formula	symmetry	system	functional	remark	result
monoclinic ordered Sn0.25Ge0.75S	No. 8	-	BLYP	doubtful: it includes the strain energy of another functional's geometry	formation energy per atom -0.15 eV per atom
tetragonal Sn2GeSiO8	No. 82	-	DFT (PBE)	-	calculated bandgap energy 0.86 eV
trigonal Cs4BiTaF12	No. 164	uniaxial strain ∥ [1-100]: -3%	HSE06@PBE	-	calculated bandgap energy 4.58 eV
orthorhombic CaPbNb2O6	No. 38	uniaxial strain ∥ [100]: -4.5%	DFT (PBEsol)	-	lattice parameter along the a axis 3.856 angstrom; b-axis lattice constant 8.045 angstrom; unit cell dimension c 8.054 angstrom; calculated density 7.033 g/cm3; average nearest-neighbour interatomic distance 2.097 angstrom; shortest bond length from Ca to its first coordination sphere 2.524 angstrom